DFT results

Calculations on CaLa2Ru6P6 [Immm, No. 71] with r2SCAN meta-GGA yield a plasma frequency of 3.22 eV, a rms Fermi velocity of 4.02 ×10⁵ m/s, a resistivity times mean free path of 20.8 ×10⁻¹⁶ Ω m², a lowest plasma frequency of 2.48 eV, a highest plasma frequency of 3.64 eV and a resistivity times mean free path along best axis of 16.6 ×10⁻¹⁶ Ω m².
Calculations on MgPt5Au2 [I4/mmm] with r2SCAN meta-GGA yield a plasma frequency of 4.06 eV, a rms Fermi velocity of 3.41 ×10⁵ m/s, a resistivity times mean free path of 12.9 ×10⁻¹⁶ Ω m², a lowest plasma frequency of 2.91 eV, a highest plasma frequency of 4.53 eV and a resistivity times mean free path along best axis of 10.1 ×10⁻¹⁶ Ω m².
Calculations on Sr2MnO3Cl [P4/nmm] with r²SCAN+U yield a plasma frequency of 1.05 eV, a rms Fermi velocity of 2.19 ×10⁵ m/s, a resistivity times mean free path of 122 ×10⁻¹⁶ Ω m², a lowest plasma frequency of 0.13 eV, a highest plasma frequency of 1.29 eV and a resistivity times mean free path along best axis of 82.9 ×10⁻¹⁶ Ω m².
Calculations on Ru4Al3Ge [Pmmm, No. 47] with r2SCAN meta-GGA yield a plasma frequency of 6.79 eV, a rms Fermi velocity of 5.82 ×10⁵ m/s, a resistivity times mean free path of 7.35 ×10⁻¹⁶ Ω m², a lowest plasma frequency of 6.37 eV, a highest plasma frequency of 7.06 eV and a resistivity times mean free path along best axis of 6.71 ×10⁻¹⁶ Ω m².
With r2SCAN meta-GGA, we obtain for SrPtSn2Si [I4mm, No. 107] a plasma frequency of 4.04 eV, a rms Fermi velocity of 7.38 ×10⁵ m/s, a resistivity times mean free path of 23.3 ×10⁻¹⁶ Ω m², a lowest plasma frequency of 4.00 eV, a highest plasma frequency of 4.06 eV and a resistivity times mean free path along best axis of 21.2 ×10⁻¹⁶ Ω m².
With r2SCAN meta-GGA, we obtain for Ba5Ag5Zn2 [C2/m, No. 12] a plasma frequency of 2.76 eV, a rms Fermi velocity of 3.74 ×10⁵ m/s, a resistivity times mean free path of 26.5 ×10⁻¹⁶ Ω m², a lowest plasma frequency of 2.61 eV, a highest plasma frequency of 2.95 eV and a resistivity times mean free path along best axis of 23.3 ×10⁻¹⁶ Ω m².
With r2SCAN meta-GGA, we obtain for SrCa2 [Cmcm] a plasma frequency of 1.41 eV, a rms Fermi velocity of 2.70 ×10⁵ m/s, a resistivity times mean free path of 81.0 ×10⁻¹⁶ Ω m², a lowest plasma frequency of 1.12 eV, a highest plasma frequency of 1.76 eV and a resistivity times mean free path along best axis of 56.2 ×10⁻¹⁶ Ω m².
Calculations on Zr2Ni2Pd [P4/mbm, No. 127] with r2SCAN meta-GGA yield a plasma frequency of 3.56 eV, a rms Fermi velocity of 3.50 ×10⁵ m/s, a resistivity times mean free path of 14.7 ×10⁻¹⁶ Ω m², a lowest plasma frequency of 3.04 eV, a highest plasma frequency of 4.42 eV and a resistivity times mean free path along best axis of 9.96 ×10⁻¹⁶ Ω m².
Calculations on ZrRh2In2 [P-3m1, No. 164] with r2SCAN meta-GGA yield a plasma frequency of 4.79 eV, a rms Fermi velocity of 5.18 ×10⁵ m/s, a resistivity times mean free path of 12.3 ×10⁻¹⁶ Ω m², a lowest plasma frequency of 4.46 eV, a highest plasma frequency of 5.38 eV and a resistivity times mean free path along best axis of 9.08 ×10⁻¹⁶ Ω m².
With r2SCAN meta-GGA, we obtain for Ti5Si2C3 MAX phase a plasma frequency of 4.03 eV, a rms Fermi velocity of 5.41 ×10⁵ m/s, a resistivity times mean free path of 18.0 ×10⁻¹⁶ Ω m², a lowest plasma frequency of 2.46 eV, a highest plasma frequency of 4.61 eV and a resistivity times mean free path along best axis of 13.8 ×10⁻¹⁶ Ω m².
Calculations on Fr2CuCrS4 [Fddd, No. 70] with r²SCAN+rVV10 yield a plasma frequency of 0.91 eV, a rms Fermi velocity of 1.37 ×10⁵ m/s, a resistivity times mean free path of 93.2 ×10⁻¹⁶ Ω m², a lowest plasma frequency of 0.48 eV, a highest plasma frequency of 1.34 eV and a resistivity times mean free path along best axis of 52.4 ×10⁻¹⁶ Ω m².
Calculations on SrLa3Pd8 [R3m, No. 160] with r2SCAN meta-GGA yield a plasma frequency of 3.20 eV, a rms Fermi velocity of 4.19 ×10⁵ m/s, a resistivity times mean free path of 20.9 ×10⁻¹⁶ Ω m², a lowest plasma frequency of 3.14 eV, a highest plasma frequency of 3.31 eV and a resistivity times mean free path along best axis of 19.4 ×10⁻¹⁶ Ω m².
Calculations on Y3Cu2In9 [Immm, No. 71] with r2SCAN meta-GGA yield a plasma frequency of 3.75 eV, a rms Fermi velocity of 5.64 ×10⁵ m/s, a resistivity times mean free path of 21.5 ×10⁻¹⁶ Ω m², a lowest plasma frequency of 2.90 eV, a highest plasma frequency of 4.20 eV and a resistivity times mean free path along best axis of 16.9 ×10⁻¹⁶ Ω m².
Calculations on Sc3Zn9Ga2 [Immm, No. 71] with r2SCAN meta-GGA yield a plasma frequency of 4.26 eV, a rms Fermi velocity of 5.34 ×10⁵ m/s, a resistivity times mean free path of 15.7 ×10⁻¹⁶ Ω m², a lowest plasma frequency of 3.84 eV, a highest plasma frequency of 4.70 eV and a resistivity times mean free path along best axis of 13.1 ×10⁻¹⁶ Ω m².
Calculations on Sc6In2O [Fm-3m] with r2SCAN meta-GGA yield a plasma frequency of 2.06 eV, a rms Fermi velocity of 2.11 ×10⁵ m/s, a resistivity times mean free path of 26.1 ×10⁻¹⁶ Ω m² and a spin polarisation of current of 46 %.
With r2SCAN meta-GGA, we obtain for Hf6ZnSb2 [P-62m] a plasma frequency of 2.80 eV, a rms Fermi velocity of 4.10 ×10⁵ m/s, a resistivity times mean free path of 25.7 ×10⁻¹⁶ Ω m², a lowest plasma frequency of 1.73 eV, a highest plasma frequency of 4.19 eV and a resistivity times mean free path along best axis of 11.5 ×10⁻¹⁶ Ω m².